Computed values

[r2SCAN meta-GGA] monoclinic Ta3AgO8 (P21/c): Ag-site V_zz = -2.94 ×10²¹ V/m², Ag quadrupolar asymmetry parameter η_Q = 0.67
[r2SCAN meta-GGA] Ni2RhInB (P4/mmm): Ni-site V_zz = -1.21 ×10²¹ V/m², Ni quadrupolar asymmetry parameter η_Q = 0.76, Ni quadrupolar coupling magnitude = 4.73 MHz, highest-frequency Ni NQR line = 2.58 MHz, Rh-site V_zz = -2.29 ×10²¹ V/m², Rh quadrupolar asymmetry parameter η_Q = 0.00
[r2SCAN meta-GGA] rhombohedral Zn3Au6Ca2 (R-3c): Ca-site V_zz = 1.08 ×10²¹ V/m², Ca quadrupolar asymmetry parameter η_Q = 0.00, Ca quadrupolar coupling magnitude = 1.07 MHz, highest-frequency Ca NQR line = 0.229 MHz, Zn-site V_zz = 4.82 ×10²¹ V/m², Zn quadrupolar asymmetry parameter η_Q = 0.82
[r2SCAN meta-GGA] rhombohedral Ni2MnY (R-3m): Y-site V_zz = -7.90 ×10²¹ V/m², Y quadrupolar asymmetry parameter η_Q = 0.02, Mn-site V_zz = 6.95 ×10²¹ V/m², Mn quadrupolar asymmetry parameter η_Q = 0.09, Mn quadrupolar coupling magnitude = 55.4 MHz, highest-frequency Mn NQR line = 16.6 MHz